DFT results

compound & case & method & remark & result \\
\hline
(101)-oriented alpha-cristobalite SiO2 with 4.9 Q3 Si-OH surface sites per nm² & band of the O-H stretch of OH bonded to Hf (the lower in wavenumber of 2 such; one mode per cell) at the reacting site after the step Hf-O-H* + SiH(NMe2)3 → Hf-O-SiH(NMe2)2* + HNMe2 (earlier: HfCl4 binds at O-H and loses Cl as HCl, then H2O replaces the grafted group's Cl with OH, releasing HCl (three times)), 1.6 nm² cell & rev-vdW-DF2 & not checked against measurements; the product may have lower forms & infrared intensity (per cell, field normal to the surface) 6.5 km/mol \\
a-InGaZnO4 (6.9 OH/nm²) & band of the scissor of SiH2 bonded to two O (one mode per cell) at the reacting site after the step O-H* + O-SiH2(NEt2)* → (O)2SiH2* + HNEt2 (earlier: SiH2(NEt2)2 binds at O-H and loses NEt2 as HNEt2), 1.2 nm² cell & r²SCAN+rVV10 & not checked against measurements; one small patch, and a learned potential made the glass; the product may have lower forms & infrared intensity (per cell, field normal to the surface) 50 km/mol \\
β-Si3N4(0001) with 6.0 NH2/nm² and 6.0 NH/nm² & band of the Mo-N stretch of N bonded to C and Mo (mixed with the C-N stretch of N bonded to C and Mo; bend of NH bonded to Mo and Si; one mode per cell) at the reacting site after the step N-H* + Mo(NtBu)2(NMe2)2 → N-Mo(NtBu)2(NMe2)* + HNMe2, 1.5 nm² cell & DFT (PBEsol) & not checked against measurements; the product may have lower forms; rough, from few k-points & infrared intensity (per cell, summed over both in-plane directions) 170 km/mol \\
CH3–Si(111) with one CH3 on every atop site & band of the rock of CH3 bonded to Si (18 modes per cell), 1.2 nm² cell & rev-vdW-DF2 & not checked against measurements & infrared intensity (per cell, field normal to the surface) 0.0 km/mol \\